DFT results

rhombohedral BiAlAsSb (R3m) by MACE-MPA-0 (machine-learned potential) => E_form 0.12 eV/atom
SrSm (R-3m) by MACE-MPA-0 (machine-learned potential) => E_form 0.20 eV/atom
cubic NiCu2 (Fm-3m) by RPBE => E_form 0.53 eV/atom
GeSi7C8 (P3m1) by DFT (PBE) (remark: doubtful: it includes the strain energy of another functional's geometry) => E_form -0.14 eV/atom
rhombohedral PbMg3S4 (R3m) by DFT (PBE) (remark: doubtful: it includes the strain energy of another functional's geometry) => E_form -1.15 eV/atom
FeMn3Te4 (C2/m) by DFT (PBE) => E_form -0.06 eV/atom
cubic Pt7Au (Fm-3m) by PET-OMAD-S (machine-learned potential) => E_form 0.02 eV/atom
orthorhombic ZrTe5 (zirconium pentatelluride) (Cmcm) by PET-OMAD-S (machine-learned potential) (remark: doubtful: it includes the strain energy of another functional's geometry) => E_form -0.50 eV/atom
tetragonal CuGaO2 (copper gallium oxide) (P4/mmm) by DFT (PBE) => E_form -0.79 eV/atom
NaLiV4O10 (Pm) by PBE+U => E_form -2.40 eV/atom
monoclinic Sn2GeSi (C2/m) by r2SCAN meta-GGA => E_form 0.12 eV/atom
rhombohedral ScInN2 (R-3m) by SCAN (remark: doubtful: it includes the strain energy of another functional's geometry) => E_form -1.02 eV/atom
orthorhombic W3TiS6Se2 (Imm2) by rev-vdW-DF2 => E_form -0.96 eV/atom
monoclinic Hf2TiVO8 (Cm) by DFT (PBEsol) => E_form -3.05 eV/atom
WVN2 (P3m1) by WC => E_form -0.83 eV/atom
In4GaAs2Bi3 (I-4m2) by SevenNet-0 (machine-learned potential) => E_form -0.06 eV/atom
Co2Ni (Cm) by DFT (PBEsol) => E_form 0.00 eV/atom
In4P2AsSb (Cm) by r²SCAN+rVV10 (remark: doubtful: it includes the strain energy of another functional's geometry) => E_form -0.27 eV/atom
orthorhombic InB2N2P (Amm2) by rVV10 => E_form 0.01 eV/atom
rhombohedral CrTa3N4 (R-3m) by DFT (PBE) => E_form -0.74 eV/atom
Ru4GeSi3 (R3) by PET-OMat-S (machine-learned potential) => E_form -0.51 eV/atom
Pb2ZrTiO6 (Pmm2) by vdW-DF-cx => E_form -2.64 eV/atom
Zr2SeTe3 (P-3m1), P-3m1 order with 20% unlike pairs by DFT-LDA (remark: doubtful: it includes the strain energy of another functional's geometry) => E_form -0.92 eV/atom
hexagonal La2CuP2Se (P-6m2) by DFT-LDA (remark: doubtful: it includes the strain energy of another functional's geometry) => E_form -0.77 eV/atom